RPBE-D3(0) on r2SCAN+rVV10 geometries predicts that one H2 molecule on free-standing graphene with a divacancy whose 4 rim atoms each carry one H (remark: r2SCAN+rVV10 missed its lab check on the few such cases measured; one such state, which may not be the lowest) has an energy relative to the free gas (dissociated and chemisorbed) of 0.238 eV.